compound & space group & case & functional & remark & result \\
\hline
monoclinic Al$_7$ScN$_8$ & Cm, no. 8 & Pb$_{Al}$ center, ordered alloy, Wyckoff position 2a, coordinated by 4 N at an average distance of 1.91 Å & DD-RSH-CAM & this method missed its lab check on levels & zero phonon line (hole capture at charge 0) 3.72 eV; relaxation energy (hole capture at charge 0) 0.95 eV; mean phonon energy (hole capture at charge 0) 65 meV; lower bound on the Huang Rhys factor (hole capture at charge 0) 14.6; classical barrier to nonradiative capture (hole capture at charge 0) 2.02 eV; emission peak if radiative (hole capture at charge 0) 2.77 eV \\
manganese substituted for titanium at the (113) twin boundary in C54-structured TiSi$_2$ & - & 0.72 nm² of boundary area per solute atom, cell axes in order of increasing length a, b, c & RPBE & not checked against measurements; the fracture surfaces are metastable & Rice-Wang change in the work of separation per solute atom (negative if embrittling) (solute left where the cleavage finds it) 0.42 eV \\
clean AlN(10-10) & - & F atom (bonded to C; F-C 1.34 Å; one of 6 alike) of intact adsorbed octafluorocyclobutane, 1.08 nm⁻² coverage & PBEsol ΔSCF on r2SCAN+rVV10 geometries & its lab check passed, but had no case like this; less sure, as electrons probably drifted into a level that the hole pulls down & core-level F 1s binding energy (from the vacuum level of the adsorbate-free surface, calibrated to one measured line) 694.08 eV \\
layered hexagonal AlN alloyed with Mg and Si (8.33% and 8.33% of the cation sublattice, respectively), flat layers imposed & - & pinned to the wurtzite polymorph's (0001) surface mesh, biaxial in-plane strain of +3%, cation disorder from a single Al$_{40}$Mg$_4$Si$_4$N$_{48}$ SQS & HSE06 on r2SCAN+rVV10 geometries & not checked against measurements & highest filled level relative to the wurtzite film's (aligned at the anions) 0.81 eV; lowest empty level relative to the wurtzite film's (aligned at the anions) 0.84 eV \\
orthorhombic Ir$_3$Li & Imm2, no. 44 & - & DFT (r2SCAN) & not checked against measurements & Fermi surface area summed over both spins 39.6 Å⁻²; mean Fermi velocity 6.15 ×10⁵ m/s; density of states at the Fermi level 0.634 states/(eV atom) \\
amorphous oxide of In and Ga in the atomic ratio 1:5 & - & O atom (bonded to 3 Ga; 2.34 Å from the defect) at interstitial H (charge -1; as a hydroxyl; nearest metals Ga at 2.3 Å, Ga at 2.7 Å, Ga at 2.7 Å, Ga at 2.7 Å and In at 2.8 Å) & DFT (r2SCAN) & not checked against measurements; a learned potential made the glass; metals trap two of the electrons, and in HSE06 such forms are almost never as stable as charge +1; includes a lasting rearrangement of the glass; without the cell's charged background, about 0.2 eV higher per unit of positive charge; with the core hole its sign may differ & initial-state O 1s binding-energy shift (relative to its element's mean in the defect-free film) 0.32 eV; initial-state O 1s binding-energy shift (relative to the same atom without the defect) 0.02 eV \\
monoclinic zirconium oxide & P2$_1$/c, no. 14 & Cl$_{O}$–V$_{O}$ complex, charge +2, spin 1/2, on the O site with 3 Zr at a mean 2.09 Å and the O site with 3 Zr at a mean 2.09 Å, about C1 symmetry, nucleus: Cl with 4 Zr at 2.43 to 3.01 Å and 4 O at 2.70 to 2.77 Å, part of the defect, 3.88 Å from the atom with the most spin & PBEsol on HSE06 geometries & the isotropic part lacks core polarization; in a test radical the isotropic part was over 25% off the all-electron value & isotropic ³⁵Cl hyperfine coupling a 32.6 MHz; axial ³⁵Cl hyperfine coupling b (A∥ = a + 2b) 3.60 MHz \\
hydroxylated α-cristobalite SiO$_2$(101) (single silanols, 4.9 OH/nm²) & - & band of the Hf-O stretch of OH bonded to Hf (mixed with the bend of OH bonded to Hf; the 3rd highest in wavenumber of 3 such; 2 modes per cell) at the reacting site before the step Hf-O-H* + TiCl4 → Hf-O-TiCl3* + HCl (earlier: HfCl4 binds at O-H and loses Cl as HCl, then H2O replaces the grafted group's Cl with OH, releasing HCl (three times)), in-plane cell area of 1.6 nm² & DFT-PBEsol & such values missed their lab check in r2SCAN+rVV10 & harmonic wavenumber (intensity-weighted mean) 532 cm-1 \\
fluorinated Y$_2$O$_3$(111) surface of the bixbyite phase at a F coverage of 3.1 nm⁻² & - & reaction Y* + 3 F* + 3 CH3OH(g) → Y vacancy + Y(OCH3)3(g) + 3 HF(g) at a top Y atom (originally bonded to 3 O and 3 F), surface area of 1.94 nm² per cell & RPBE//r2SCAN+rVV10 & r2SCAN+rVV10 missed its lab check on which materials etch & overall reaction energy per atom removed 7.96 eV \\
bare Co(0001) substrate & - & ordered monolayer of the phosphonic acid C12H27O3P (R-PO(OH)2 → RPO3H* + ½ H2, R = dodecyl), coverage 4.76 molecules nm⁻², 1 per surface cell & BEEF-vdW on rev-vdW-DF2 geometries & not checked against measurements & reaction energy per molecule (from the uncoated surface and the gas, negative if favourable) -2.06 eV \\
adjacent Ga_B + H_ads pair in freestanding 1L h-BN & - & - & rev-vdW-DF2 & - & most stable charge with Fermi level in mid gap -1 e \\
gallium(III) nitride (GaN) & - & F$_{N}$–Ge$_{Ga}$ complex, total magnetic moment 0 μB for q = +3 and 1 μB for q = +2 & HISS & one charge is never the lowest (negative U); the pair isn't bound at some charges; one vibration describes it poorly; such values missed their lab check & Huang Rhys factor (charge +3, from the geometry of charge +2) 41; effective phonon energy (charge +3, along the +3/+2 configuration coordinate) 37 meV; effective phonon energy (charge +2, along the +3/+2 configuration coordinate) 33 meV \\